Computed values

Task: estimate the DFT (r2SCAN) result for Sr2Cu(BO3)2 (space group P21/c).
Answer: theoretical energy band gap 1.56 eV

Q: What does DFT (r2SCAN) give for RuCdPb2O6 (space group C2/m)?
A: The average volume per atom is 13.5 Å³ per atom.

Q: What does HSE06, on the structure from r2SCAN give for Nd6OsO12 (space group R-3)?
A: The electronic contribution to the dielectric constant is 4.44.

Task: estimate the DFT (r2SCAN) result for TaHfN (space group P-3m1).
Answer: calculated density 14.46 g/cm3, energy relative to competing phases 120 meV per atom, cohesive energy 7.53 eV atom⁻¹ and electronic DOS g(E_F) 0.37 per eV per atom

Task: estimate the DFT (r2SCAN) result for Sc5As4S (space group Immm).
Answer: shear modulus 65 GPa and elastic modulus 159 GPa

Q: What does DFT (r2SCAN) give for In6Cu23 (space group Fm-3m)?
A: The calculated density is 8.95 g/cm3, the energy relative to competing phases is 37 meV per atom, the cohesive energy is 3.57 eV atom⁻¹ and the electronic DOS g(E_F) is 0.31 per eV per atom.

Q: What does DFT (r2SCAN) give for Rh8Sr3B6 (space group Fmmm)?
A: The E_form is -0.63 eV atom⁻¹.

Task: estimate the DFT (r2SCAN) result for WTiZnBa3O9(11-20) surface (space group P3m1) (against: InP) (remark: about 1.4 eV less on a face of like energy).
Answer: depth of the valence band maximum below the vacuum level in semilocal DFT 6.30 eV and semilocal electron affinity χ = E_vac − E_C 2.93 eV

Q: What does RPBE give for the (0001) surface of AlTi2V2N3 (space group P63/mmc) (slab: large)?
A: The E_ads(O) from RPBE is -2.026 eV.

Task: estimate the r2SCAN+rVV10 result for SnPb3Te4 (space group P4/mmm).
Answer: shear modulus 28 GPa and elastic modulus 70 GPa

Q: What does DFT (r2SCAN) give for an interstitial H atom (H_i) in AlPt6Ge (space group I-42m)?
A: The interstitial hydrogen binding energy is -0.52 eV, the excess volume of the cell with one added H atom over the pristine cell is 5.0 Å³ and the change in total magnetization of the cell upon insertion of one H atom is 0.00 Bohr magnetons.

Q: What does DFT (r2SCAN) give for ordered Hf0.5Ti0.5O2 (space group P-1)?
A: The O₂ evolution overvoltage is 1.11 V, the Gibbs free energy change for converting adsorbed OH to adsorbed O is 2.34 eV and the OH adsorption free energy is 2.13 eV.

Task: estimate the hybrid DFT (HSE06) result for In2AgSbTe2 (space group I-4m2).
Answer: hole Fermi surface complexity factor (HSE06) 0.6, m_h* in the lightest direction (HSE06) 0.39 m_e, largest principal hole effective mass (HSE06) 0.46 m_e, minimum same-k energy spacing between the topmost valence band and the next near the valence band maximum in HSE06 0.07 eV, assured valence-band Fermi surface complexity factor N_v*K* from HSE06 0.6 and assured hole density-of-states effective mass (HSE06) 0.31 m_e

Q: What does r2SCAN+rVV10 give for Sc2ON(10-17) surface (space group R-3m)?
A: The vacuum work function is 2.69 eV.

Q: What does DFT (r2SCAN) give for Ga3Sc4Si (space group Pmm2)?
A: The incompressibility is 89 GPa.

Q: What does r2SCAN+rVV10 give for AlPd6(10-10) surface (space group R-3m)?
A: The vacuum work function is 4.96 eV.

Q: What does DFT (r2SCAN) give for LaPr15I16O80 (space group C2) (remark: 4f moments left out)?
A: The magnetic moment is 0.00 μB per atom.

Task: estimate the r2SCAN+rVV10 result for L10 TiGa (space group P4/mmm).
Answer: magnetic moment 0.00 μB per atom

Task: estimate the DFT (r2SCAN) result for RhMnGe (space group Pnma).
Answer: site magnetic moment (max.) 3.90 Bohr magnetons, μ_0M 1.02 T, magnitude of the spin polarisation of the Fermi-level density of states 3 % and lowest energy among non-FM spin configurations, referenced to FM 26 meV per magnetic atom

Task: estimate the a fit to the RPA's screening (on r2SCAN's bands) result for trifluorosulfonium tetrafluoroborate (space group Pnma).
Answer: inverse screening length μ 1.44 Å⁻¹

Task: estimate the DFT (r2SCAN) result for the (210) surface of TiRhAs (space group Pnma).
Answer: *H2O adsorption energy ΔE from r2SCAN -0.98 eV, *NH3 adsorption energy ΔE from r2SCAN -1.29 eV and H2O adsorption energy minus NH3 adsorption energy with the r2SCAN meta-GGA functional 0.31 eV

Q: What does r2SCAN+rVV10 give for Sn2MgAs2 (space group R-3m)?
A: The incompressibility is 56 GPa.

Task: estimate the DFT (r2SCAN) result for inverse perovskite InTi3C.
Answer: incompressibility 157 GPa

Task: estimate the r2SCAN+U result for V4Nb4CaBa7O24 (space group Cm).
Answer: site magnetic moment (max.) 1.47 Bohr magnetons, μ_0M 0.00 T and lowest energy among non-FM spin configurations, referenced to FM -16 meV per magnetic atom